First-principles data

Q: What does PBEsol ΔSCF on r2SCAN+rVV10 geometries give for a surface Mo atom (bonded to H and 10 Mo, and to C of the adsorbate; level with the adsorbate-free surface's top heavy atom; one of 2 alike) beside reacted SiMe3F (split into C2H6FSi (on Mo) and CH3 (on Mo)) on Mo(110) (clean surface) (adsorbed at an areal density of 0.89/nm²) (remark: its lab check passed, but had no case like this; other products may be lower)?
A: The Mo 3d5/2 core-level binding energy (CLBE, Fermi-level reference, aligned to one measured peak) is 227.73 eV and the XPS chemical shift of Mo 3d5/2 from the substrate component is -0.16 eV.

Task: estimate the HSE06 ΔSCF on r2SCAN+rVV10 geometries result for a Mo atom (bonded to 2 O and 2 Cl, and to 2 C of the surface) of intact adsorbed MoO2Cl2 on bare diamond(100), with symmetric dimers (2×1) (adsorbed at an areal density of 0.99/nm²) (remark: its lab check passed, but had no case like this; partly dissociated, with a bond stretched by over 18%; its calibration, in a metal, may not carry over; less sure, as electrons probably drifted into a level that the hole pulls down; less sure for a transition metal in a compound).
Answer: Mo 3d5/2 binding energy (referenced to the vacuum level of the adsorbate-free surface, calibrated to one measured line) 236.94 eV